Relaxed structures from a DFT study of the reaction Cl* + H* → HCl(g) (recombinative desorption) at two top atoms that face each other across a trough (Ge-Cl and Ge-H) on otherwise H-covered Ge(110)

They can include metastable forms and reference structures, such as a clean host or a free molecule. Learned potentials proposed many of the starting structures, and made any amorphous part.

A slab (ClGe60H23), relaxed in r2SCAN+rVV10 with the first 24 atoms held:
84
Lattice="12.0007 0 0 0 11.3144 0 0 0 25" pbc="T T F"
H 0 0.889 6
H 4 0.889 6
H 8.001 0.889 6
H 2 3.354 6
H 6 3.354 6
H 10.001 3.354 6
H 0 6.546 6
H 4 6.546 6
H 8.001 6.546 6
H 2 9.011 6
H 6 9.011 6
H 10.001 9.011 6
Ge 0 0 7.257
Ge 4 0 7.257
Ge 8.001 0 7.257
Ge 2 4.243 7.257
Ge 6 4.243 7.257
Ge 10.001 4.243 7.257
Ge 0 5.657 7.257
Ge 4 5.657 7.257
Ge 8.001 5.657 7.257
Ge 2 9.9 7.257
Ge 6 9.9 7.257
Ge 10.001 9.9 7.257
Ge -0.001 1.415 9.235
Ge 4 1.414 9.238
Ge 8 1.415 9.236
Ge 2.001 2.827 9.236
Ge 6 2.827 9.236
Ge 10 2.828 9.236
Ge 0.001 7.073 9.236
Ge 4 7.076 9.233
Ge 7.999 7.073 9.236
Ge 2 8.486 9.239
Ge 6.001 8.486 9.239
Ge 10.001 8.482 9.235
Ge 2 4.243 11.227
Ge 6 4.243 11.227
Ge 10 4.249 11.224
Ge 0.001 5.661 11.229
Ge 4 5.659 11.224
Ge 7.999 5.661 11.229
Ge 1.999 9.897 11.234
Ge 6.001 9.897 11.234
Ge 10 9.893 11.227
Ge 4 11.312 11.23
Ge 8.003 11.311 11.224
Ge 11.998 11.312 11.224
Ge 4 1.403 13.229
Ge 8.01 1.414 13.211
Ge 11.991 1.415 13.211
Ge 1.998 2.815 13.211
Ge 6.002 2.815 13.211
Ge 10 2.838 13.215
Ge -0.001 7.071 13.226
Ge 4 7.091 13.211
Ge 8 7.072 13.226
Ge 1.992 8.495 13.239
Ge 6.007 8.495 13.24
Ge 10 8.487 13.227
Ge 3.999 5.579 15.126
Ge 8.004 -0.001 15.186
Ge 11.997 0 15.187
Ge 1.973 4.233 15.193
Ge 6.026 4.234 15.192
Ge 10 4.257 15.196
Ge 8.004 5.646 15.2
Ge 11.997 5.646 15.201
Ge 1.988 9.925 15.213
Ge 6.011 9.926 15.213
Ge 10 9.927 15.193
Ge 3.999 11.294 15.209
H 8.015 0.905 16.432
H 11.985 0.906 16.433
H 10 3.356 16.445
H 10 9.033 16.448
H 4 0.891 16.451
H 2.006 3.351 16.453
H 5.994 3.352 16.452
H 0.006 6.535 16.456
H 7.994 6.535 16.456
H 1.95 9.041 16.467
H 6.049 9.042 16.467
Cl 3.999 6.825 16.947
